* alpha-quartz SiO2 in P3221, interstitial Ag, in its lowest form at each charge: HSE (remark: a doubtful state; it may have changed its form; not checked against measurements) E_form(ε_biax = +2%) − E_form(ε_biax = 0), (001) plane, q = -1, EF = EV -394 meV
* anatase TiO2 in I41/amd, Al on Ti's site next to N on O's site, in its lowest form at each charge: HSE (remark: an unsure charge correction; the supercell may bias an open shell's anisotropy; a charge isn't stable at this strain; not checked against measurements) E_form(ε_biax = +2%) − E_form(ε_biax = 0), (001) plane, q = +1, EF = EV -44 meV
* 4H-SiC in P63mc, interstitial Pt, in its lowest form at each charge: HSE (remark: it may have changed its form; not checked against measurements) E_form(ε_biax = +2%) − E_form(ε_biax = 0), (001) plane, q = 0 -1340 meV
* HfZrO₄ in Pc, (N_{O} + Al_{Hf}) complex, an ordered alloy, in its lowest form at each charge: HSE (remark: the pair may not be bound; it may have changed its form; not checked against measurements) E_form(ε_biax = +2%) − E_form(ε_biax = 0), (001) plane, q = -2, EF = EV -22 meV
* HfO2 in Pca21, F on O's site next to F on O's site, in its lowest form at each charge: HSE (remark: it may have changed its form; not checked against measurements) E_form(ε_biax = +2%) − E_form(ε_biax = 0), (001) plane, q = 0 -98 meV
* AlN, Y_{Al} center, in its lowest form at each charge: HSE (remark: a charge isn't stable at this strain; not checked against measurements) E_form(ε_biax = +2%) − E_form(ε_biax = 0), (001) plane, q = +1, EF = EV -402 meV